First-principles data

Q: What does PBEsol give for Ag3Rh3Co6Al4 in Cm (remark: doubtful: the cell and its end members may not have kept one structure)?
A: The energy of mixing from Rh3Co3Al2 and Ag3Co3Al2 in the Pm structure is 74.37 meV/atom.